Simulation summary

| formula | symmetry | system | theory | remark | result |
|---|---|---|---|---|---|
| Ni(111) with adsorbed CH3C(C)CH3 | - | - | r2SCAN+rVV10//rev-vdW-DF2 | the same calculation in rev-vdW-DF2 missed its lab check | ΔE_f [CH4(g)/H2(g) reference] 3.25 eV |
| anatase TiO2:Al,Mo (2 Al and 1 Mo at Ti sites, 16-formula-unit cell) | - | minimum-energy configuration among those examined, no residual stress, sp. gr. P-4m2 | DD-PBE0 on r2SCAN+rVV10 geometries | not checked against measurements | theoretical band gap 3.52 eV |
| single Cu adatom at a type-A step edge (square microfacet) of Co(0001) | - | - | transition-state theory on RPBE | the same calculation in r2SCAN+rVV10 missed its lab check on barriers; the prefactor is assumed, and may be tenfold off | k_ex,down per path (T = 25 °C) 140 s⁻¹; k_ex,down per path (T = 100 °C) 14000 s⁻¹; k_ex,down per path (T = 250 °C) 2.9e+06 s⁻¹; k_ex,down per path (T = 400 °C) 5.5e+07 s⁻¹ |
| cyclo[CH2CH2CH2CHCHCH] adsorbed on Al-terminated γ-TiAl(110) | - | - | rev-vdW-DF2 | - | smallest bond length between C of the adsorbate and Al of the surface 2.21 angstrom; max. C-C bond length (adsorbate) 1.53 angstrom |
| single Ir atom adsorbed on Mo(110) | - | - | RPBE | the same calculation in r2SCAN+rVV10 missed its lab check on metal adatoms | adatom adsorption energy, E_ads = E(slab+atom) − E(slab) − E(atom) -6.699 eV |
| second intermediate in the aqueous cleavage of the P-O bond of PO(OH)2-OPO(OH)2 (a cluster model of phosphosilicate glass) by HF2⁻ | - | 3 further explicit waters, etchant at 1 mol/L, associative path; at this point: adduct | B3LYP-D4/C-PCM | - | phosphorus–oxygen separation along the bond to the leaving group 1.776 angstrom; phosphorus–fluorine distance in the new bond 1.655 angstrom; bond angle between the newly attached and departing groups 178 deg |
| gas-phase dissociation GaMe(vinyl)⁻ → GaMe + C2H3⁻ | - | - | ωB97M-V//ωB97X-D3(BJ) | not checked against measurements | D(0 K) 2.16 eV |
| single Al adatom on clean GaN(10-10) | - | - | transition-state theory on rev-vdW-DF2 with r2SCAN+rVV10's prefactor | the same calculation in r2SCAN+rVV10 missed its lab check on barriers; the prefactor is assumed, and may be tenfold off | jump rate per path in the next-easiest direction after the easiest at 25 °C 5.3e-13 s⁻¹; jump rate per path in the next-easiest direction after the easiest at 100 °C 5.2e-08 s⁻¹; jump rate per path in the next-easiest direction after the easiest at 250 °C 0.026 s⁻¹; jump rate per path in the next-easiest direction after the easiest at 400 °C 37 s⁻¹ |
| two-atom system of uncharged H and Lu in free space | - | sign convention: + for a positive Lu end, state: lowest found | scalar-relativistic r2SCAN | - | dipole moment at a separation of 0.07 Å 0.15 D; dipole moment at a separation of 0.1 Å 0.10 D; dipole moment at a separation of 0.125 Å 0.14 D; dipole moment at a separation of 0.15 Å 0.16 D; dipole moment at a separation of 0.2 Å 0.17 D; dipole moment at a separation of 0.25 Å 0.17 D |
| reaction H2O2 + Sn(OH)3(OSn(OH)3) → Sn(OH)3(OOH) + Sn(OH)4 in aqueous solution | - | un-ionized molecules at 1 M in pure water, without explicit solvation | ωB97M-V/C-PCM//B3LYP-D4 | checked against only a few measurements | free-energy change ΔG from reactants to products at 25 °C 11.3 kJ/mol |
| amorphous In-Ga oxide (In:Ga = 1:2) | - | O atom (bonded to 2 In and 2 Ga; 2.72 Å from the defect) at an O vacancy (charge +2; the missing O was bonded to 2 In and 2 Ga; nearest metals In at 2.1 Å, Ga at 2.4 Å, Ga at 2.5 Å, In at 2.5 Å and Ga at 3.6 Å) | DFT-r2SCAN | not checked against measurements; a learned potential made the glass; without the cell's charged background, about 0.2 eV higher per unit of positive charge; with the core hole its sign may differ | initial-state O 1s binding energy relative to the average for oxygen in the defect-free film -0.21 eV; O 1s binding energy shift in the initial-state approximation, relative to the same atom without the defect 0.24 eV |
| SiO2-on-silicon system with (001) substrate orientation | - | O atom (bonded to 2 Si at 1.63 Å with an angle of 163°; 3.3 Å from the defect's centre; 2.2 Å into the amorphous SiO2 from the interface) at a Si dangling bond (backed by three Si) with added F (charge 0; at the interface) in a stack | PBEsol ΔSCF on HSE06 geometries | atoms' shifts narrowly missed their lab check; one small model of the interface | O 1s BE shift vs. the same atom without the defect -0.09 eV; O 1s binding-energy shift excluding final-state screening, vs. the same atom with no defect -0.18 eV; final-state contribution to the O 1s core-level shift relative to the same atom without the defect 0.09 eV |
| short-circuited Mo(110)/Pca2_1-Hf0.5Zr0.5O2(001)/Mo(110) heterostructure | - | 8 cation layers thick, ordered alloy, bcc Mo strained to match the film, abrupt interfaces, single domain, polarization relative to cubic fluorite, 1/6 extra O per outermost cation at the top interface, P pointing toward that interface | PBEsol on r2SCAN+rVV10 geometries | not checked against measurements | internal electric field along the film normal (positive along the polarization) -0.6 MV/cm |
| gas-phase reaction Mo(NEtMe)6 → Mo(NEtMe)5 + NEtMe | - | - | a collision-limit estimate on PBE0-D3(BJ) | not checked against measurements; the functionals disagree widely; at the collision or kT/h limit | upper-bound log10 k(p→∞) at 400 °C, with k in s⁻¹ 13.1 |
| SiC | P63mc | Ga on Si's site at the triple Shockley stacking fault (5,3) on (0001), 4H polytype, Zhdanov numbers counted towards the Si face, charge -1 | HSE06 on r2SCAN geometries (VASP) | not checked against measurements; uncertain by about 0.01 eV from the potential step across the fault | segregation energy (on the site nearest the fault plane, negative if bound, from the bulk's hexagonal site, from the side of the polar fault on which the guest's energy is lower) 0.139 eV; segregation energy (on the lowest site near the fault, negative if bound, from the bulk's hexagonal site, from the side of the polar fault on which the guest's energy is lower) 0.063 eV |
| amorphous Si3N4 with 4.3×10¹⁴ cm⁻² NH2 and 4.3×10¹⁴ cm⁻² NH | - | reaction C2H5S2* + H* → ethanedithiol at a full inhibitor layer of 1,2-ethanedithiol (bound by ethanedithiol + NH2* → C2H5S2* + NH3; 3.4 per nm²), 1.16 nm² supercell | transition-state theory on rev-vdW-DF2//r2SCAN+rVV10 | r2SCAN+rVV10 missed its lab check on layers' densities and losses; a lower path may exist; its edge-sharing tetrahedra may be unusually reactive; one patch of a glass that a learned potential made; the products lie above the transition state; the reference surface relaxed to a lower form; the slab has a lower form; with estimated vibrations | decadic logarithm of the rate constant for the forward step in s⁻¹ at 250 °C -8.3 |
| Si(100)-2×1 surface saturated with H–Si–Si–OH dimers, all oriented the same way within a row | - | O atom (in C3H7O; bonded to C, and to Si of the surface) of reacted acetone (turned into C3H7O (with H from the slab, on Si)), at a coverage of 0.85/nm² | PBEsol ΔSCF on r2SCAN+rVV10 geometries | other products may be lower | O 1s BE (vs. E_vac of the adsorbate-free surface, one-point calibration to experiment) 535.88 eV |
| model SiOCH: methylated a-SiO2, 2.8 Si-CH3 nm⁻², 1.4 OH nm⁻² | - | reaction [C2H3O2]* + MoO2Cl2 → Cl* + [C2H3O2]MoO2Cl at a full inhibitor layer of acetic acid (bound by AcOH + OH* → C2H3O2* + H2O; 0.7 per nm²), at a gas pressure of 10 Pa, in a 1.45 nm² simulation cell | transition-state theory on HSE06-D3(BJ)//r2SCAN+rVV10 | not checked against measurements; an unconfirmed saddle; one patch of a glass that a learned potential made; the slab may have a lower form; with estimated vibrations | log₁₀ of the net reaction rate per surface site (s⁻¹) at 250 °C, side reactions ignored -7.9; log₁₀ of the net reaction rate per surface site (s⁻¹) at 400 °C, side reactions ignored -6.1; log₁₀ of the net reaction rate per surface site (s⁻¹) at 550 °C, side reactions ignored -5.0 |
| surface reaction CH3CH2OH(ads) + O(ads) → CH3CH2O(ads) + OH(ads) on Ru(0001) | - | - | optB88-vdW//rev-vdW-DF2 | not checked against measurements | reaction energy with each species adsorbed separately -0.01 eV |
| amorphous In-Zn oxide (In:Zn = 1:3) | - | O atom (bonded to 2 In and 2 Zn; 2.68 Å from the defect) at interstitial H (charge -1; as a hydroxyl; nearest metals Zn at 2.6 Å, In at 2.7 Å, In at 2.8 Å, Zn at 2.9 Å and Zn at 2.9 Å) | HSE06 on r2SCAN geometries | such values missed their lab check; a learned potential made the glass; it may ionize in a larger cell; metals trap two of the electrons, and in HSE06 such forms are almost never as stable as charge +1 | NQCC C_Q for ¹⁷O 3.60 MHz |
| fcc Ir symmetric tilt Σ5 (210)/[001] GB with W solute | - | one impurity atom per 0.83 nm² | DFT-PBEsol | only its sign in r2SCAN was checked against measurements; the fracture surfaces are metastable | Δ(2γ_int) per solute atom in the Rice-Wang model, solute at its most stable site on either fracture surface (negative = embrittling) -0.12 eV |
| low-density amorphous InGaZnO4 (4.75 g/cm³) | - | Ga atom (neighbours O at 1.83, 1.84 and 1.85 Å; H at 1.59 Å; nearest metal Zn at 2.96 Å; 1.59 Å from the defect) at an O vacancy holding one H (charge -1; as H on metal; the missing O was bonded to 1 In, 2 Ga and 1 Zn; nearest metals Ga at 1.9 Å, Ga at 2.2 Å, In at 2.3 Å, Ga at 2.9 Å and Zn at 3.0 Å) | r2SCAN ΔSCF | not checked against measurements; a learned potential made the glass; metals trap two of the electrons, and in HSE06 such forms are almost never as stable as charge +1; without the cell's charged background, about 0.2 eV higher per unit of positive charge | Ga 2p XPS binding energy shift vs. the mean over Ga atoms in the defect-free film -0.35 eV |
| Al in place of one Sc atom in the top plane of the Sc-terminated ScSi(010) surface | - | axes c < a < b | r2SCAN+rVV10 on rescaled rev-vdW-DF2 geometries | the same calculation in rev-vdW-DF2 missed its lab check on pure metals; reference state: run without spin, though it may be magnetic | ΔE_seg (this site minus the equivalent site at 4.8 Å depth) -0.55 eV |
| CuAu-I GaAlAs2 | - | gallium-site sodium, alloy with an ordered atomic arrangement | DD-RSH-CAM | - | maximum stable charge state, q_max 0.00 e; lowest stable charge state -2 e |
| atomic Al adsorbed on Al-terminated RuAl(100) | - | - | rev-vdW-DF2 | - | shortest adsorbate-surface Al-Al bond length 2.75 angstrom |
| Ta4N3 | I4/mmm | tantalum-site ruthenium, ordered alloy, lowest-energy inequivalent site, rich limits from the pure elements or spontaneous vacancy formation, competing phases ignored | PBEsol on r2SCAN geometries | not checked against measurements | E_sol(Ru), Ta-rich, μ_Ru = E_bulk(Ru) 2.14 eV; E_sol(Ru), N-rich, μ_Ru = E_bulk(Ru) 1.13 eV |
| two-atom system of uncharged Li and Pd in free space | - | lowest-energy state found, with respect to the isolated atoms | scalar-relativistic MP2 | not checked against measurements | interaction energy ΔE_int at 1.4 Å 2.741 eV; interaction energy ΔE_int at 1.5 Å 1.329 eV; interaction energy ΔE_int at 1.6 Å 0.357 eV; interaction energy ΔE_int at 1.8 Å -0.774 eV |
| bare c(4×4)β-reconstructed GaAs(001) surface | - | reaction InCH3(g) → InCH3* (adsorption of a growth species), 1.28 nm² surface cell | RPBE//r2SCAN+rVV10 | not checked against measurements; a bond of the slab itself opens | adsorption energy E(surface + adsorbate) − E(surface) − E(free adsorbate) -0.84 eV |
| Al in place of Ga at the 180° domain wall on (21-30) in wurtzite GaN | - | an IDB* with a kink every 2½ cells, whose step moves those kinks, charge 0, one defect per 87 Å² of wall | r2SCAN on r2SCAN+rVV10 geometries | not checked against measurements | domain-wall step barrier through the defect, easier direction 1.271 eV; energy barrier for the DW to step through the point defect, hard direction of motion 1.272 eV; overall energy barrier for the domain wall to pass the defect, easier direction 1.271 eV; largest overall uphill energy for the domain wall to get past the defect, harder of the two directions 1.272 eV; E_b of the pristine domain wall (same wall area) 1.135 eV |
| amorphous SiO2 on β-Ga2O3(010) | - | O atom (bonded to 3 Ga at 1.83 to 1.93 Å; 5.3 Å into the β-Ga2O3 from the interface) in a stack | DFT-HSE06 | one small model of the interface | ground-state O partial charge from intrinsic atomic orbitals -0.76 e |
| Si–O bond cleavage in the silicon oxynitride cluster model Si(NH2)(OH)2-OSiH3 by HF2⁻ in aqueous solution | - | microsolvated by 3 extra waters, 1 mol/L etchant, associative route | DLPNO-CCSD(T)/CBS//B3LYP-D4 plus ωB97M-V/SMD solvation | this method missed its lab check; probably overstates the barrier, as another protonated group would leave first | Gibbs free energy of activation ΔG‡ at 25 °C for the greatest climb from the reactants or any previously reached minimum 62.4 kJ/mol; log10 k (Eyring, per bond, k in s⁻¹, 25 °C, 1 M etchant) 1.9 |
| 5-layer stack of WSe2 in AbA CaC BcB CbC BaB stacking | - | stacking written from the bottom layer up, anion sites capitalized | HSE06 on r2SCAN+rVV10 geometries | not checked against measurements | theoretical band gap 1.62 eV |